First-principles data

With DD-PBE0 on HSE06 geometries, we obtain for the strontium-tantalum pair (Sr(Hf)–Ta(Hf)) in polar orthorhombic hafnium oxide (Pca21, No. 29) (charge -2, spin 1/2, about C1 symmetry, nucleus: Hf with 7 O at 1.95 to 2.28 Å, 3.96 Å from the atom with the most spin) (remark: hardly checked against measurements for such a metal; the electron may be partly the host's own; the isotropic part lacks core polarization) an isotropic ¹⁷⁷Hf hyperfine coupling a of 6.72 MHz and an axial ¹⁷⁷Hf hyperfine coupling b (A∥ = a + 2b) of 0.51 MHz.